Simulation summary

HSE06 hybrid DFT run on ordered Ta0.5Nb0.5As0.25P0.75 (space group Pmm2, No. 25) finished: density of states N(E) averaged over approximately E_F ± 0.2 eV = 0.087 states/eV per atom